Simulation summary

1. free-standing (100) slab of monoclinic (P21/c) Hf0.5Zr0.5O2 with 6 cation layers, alternating Hf and Zr planes, 2 H2O adsorbed per 27 Å² cell on each surface: r2SCAN+rVV10 (remark: this method missed its lab check) surface energy (mean of both faces, relative to the crystal and free H2O at 0 K) -0.10 J/m², energy change from the bare film (per H2O taken up, negative if favorable) -1.849 eV
2. unsupported (100) nanosheet comprising 4 cationic layers of orthorhombic Pca21-ZrO2, bulk P along [001], 2 surface oxygen per face per 26 Å² cell replaced, each by 2 fluorine atoms: r2SCAN+rVV10 (remark: not checked against measurements) surface energy (mean of both faces, relative to the crystal and free HF and H2O at 0 K) -1.10 J/m², energy relative to the bulk monoclinic (P21/c) phase and free HF and H2O at 0 K -406.7 meV per cation, energy of the crystal that it was cut from relative to the bulk monoclinic (P21/c) phase 34.8 meV per cation, energy change from the bare film (per O replaced by 2 F, taking up HF and giving off H2O, negative if favorable) -2.599 eV, magnitude of the difference between its faces' vacuum levels 0.00 eV, change in ionisation energy from the bare film (from the bulk band edge, mean of both faces) 1.51 eV
3. a free-standing (001) film of 6 cation layers cut from tetragonal (P42/nmc) HfO2, indexed on a 3.6 × 3.6 × 5.2 Å cell, at -3% biaxial strain, bare: r2SCAN on r2SCAN+rVV10 geometries (remark: not checked against measurements) surface energy (mean of both faces, relative to the equally strained crystal) 1.38 J/m², energy relative to the bulk monoclinic (P21/c) phase without strain 628.5 meV per cation, energy of the equally strained crystal that it was cut from relative to the bulk monoclinic (P21/c) phase without strain 286.5 meV per cation, magnitude of the difference between its faces' vacuum levels 0.00 eV